## LiAmVF6 (P-31c, no. 163)
r2SCAN+U results
magnetization: 0.87 T
spin polarization of the density of states at the Fermi level: 100 %

## K3Hg2SbO6 (C2/m, no. 12)
HSE06 results
calculated smallest direct gap: 3.10 eV
calculated Eg (with SOC): 2.74 eV
calculated spin-orbit-corrected direct band-gap energy: 3.10 eV

## C12H12NaO12Tb (C2221, no. 20)
r2SCAN+rVV10 results
conduction-band effective mass: 3.50 m_e

## BaCu2Te2Se6 (P-1, no. 2)
r2SCAN+rVV10 results
nearest-neighbour bond length d(Cu–Se): 2.30 Å
nearest-neighbour bond length d(Te–Se): 2.57 Å
nearest-neighbour bond length d(Ba–Se): 3.22 Å

## V2FeNi (P4/mmm)
r²SCAN results
volume-normalized absorption cross section of a small nanosphere in water (400–700 nm): 12 μm²/μm³
volume-normalized absorption cross section of a small nanosphere in water (700–1350 nm): 5.1 μm²/μm³

## LiTbGe (P-62m)
r²SCAN results
interband ε2 at 3 eV: 14
interband ε2 at 5 eV: 6.0

## Mg6Pd5Au (Cmmm, no. 65)
r²SCAN results
reflectance at a wavelength of 450 nm: 52 %
reflectance at a wavelength of 550 nm: 64 %
reflectance at a wavelength of 633 nm: 76 %
reflectance at a wavelength of 650 nm: 78 %

## KBaBi (P63/mmc)
r2SCAN+rVV10 results
conduction-band density-of-states effective mass: 0.15 m_e
Nc at 300 K: 1.5e+18 cm^-3
E_CB2 − E_CB1: 0.81 eV
effective mass of holes: 0.16 m_e
m*_DOS,h: 0.21 m_e
effective valence band density of states (300 K): 2.3e+18 cm^-3

## ZnMnF4 (Pnc2, no. 30)
HSE06 results
calculated E_gap: 4.55 eV

## Sc2Bi (I4/mmm, no. 139)
r²SCAN results
colour parameter L*: 67
CIELAB red-green coordinate a*: 1
b*: -6
C* value in CIELAB color space: 6

## AgCu2InF8 (I-4, no. 82)
r2SCAN+U results
mean Bader effective charge QB of Ag: 0.84 e
mean Bader effective charge QB of Cu: 1.42 e
mean Bader effective charge QB of In: 2.25 e
mean Bader effective charge QB of F: -0.74 e

## Sr2Pt4Al3 (Cmce, no. 64)
r²SCAN results
unscreened Drude ħω_p: 3.57 eV
lowest bare plasma energy over all polarisations: 3.23 eV
lowest bulk plasmon energy: 14.41 eV
−ε1/ε2 at 633 nm: 0.45
solar energy absorption of an opaque layer: 39 %
light transmittance τv of a 10 nm layer: 34 %

## Cs3KNp2Te6 (C2/m, no. 12)
r2SCAN+rVV10 results
conduction-band density-of-states effective mass: 11 m_e
Nc at 300 K: 9.1e+20 cm^-3
energy distance to the next-lowest conduction band with the same spin orientation: 0.00 eV
effective mass of holes: 3.3 m_e
m*_DOS,h: 2.4 m_e
effective valence band density of states (300 K): 9.3e+19 cm^-3

## Al4V2O9 (P-3c1, no. 165)
r2SCAN+U results
Vzz(V): 9.33 ×10²¹ V/m²
EFG asymmetry parameter η at the V site: 0.01
abs(CQ) for V: 11.7 MHz
position of the highest-frequency peak in the vanadium NQR spectrum: 2.51 MHz

## CaTiGe2O7 (C2, no. 5)
r²SCAN results
mass density: 4.21 g/cc

## KHg(CN)2I (Cmcm, no. 63)
r2SCAN+rVV10 results
K/G: 2.51
longitudinal sound velocity: 2.63 km/s
shear wave velocity: 1.34 km/s
Debye velocity: 1.50 km/s
θ_Debye: 155 K
κL,min: 0.36 W/m·K

## CsRb2Np3O12 (R-3m, no. 166)
r²SCAN results
r2SCAN band gap before spin-orbit correction: 1.23 eV

## La3Rh7P4 (C2/m, no. 12)
r²SCAN results
volume-normalized absorption cross section of a small nanosphere in water (400–700 nm): 14 μm²/μm³
volume-normalized absorption cross section of a small nanosphere in water (700–1350 nm): 4.9 μm²/μm³

## Sr2RhCu3Sn4 (P-4m2)
r²SCAN results
real permittivity ε′ at 633 nm: -9.1
ε2 at 633 nm: 11

## Mg6Ag5Sn (Immm, no. 71)
r²SCAN results
DOS at EF: 0.26 per eV per atom

## LaRhTe (P3m1, no. 156)
HSE06 results
calculated Eg (with SOC): 0.00 eV

## Mg2HfZr2 (I4/mmm, no. 139)
r²SCAN results
abs(CQ) for Zr: 6.61 MHz
position of the highest-frequency peak in the zirconium NQR spectrum: 1.98 MHz

## Na2Ag2MnCl6 (C2/m, no. 12)
r2SCAN+U+rVV10 results
calculated E_gap: 3.12 eV

## Nd2Ni12P7 (P-6, no. 174)
r²SCAN results
free-carrier plasma frequency: 2.03 eV
RMS Fermi velocity: 2.13 ×10⁵ m/s
resistivity–mean free path product (ρλ): 28.4 ×10⁻¹⁶ Ω m²
smallest principal plasma frequency: 1.36 eV
maximum plasma frequency: 2.94 eV
ρλ product along the best axis: 14.3 ×10⁻¹⁶ Ω m²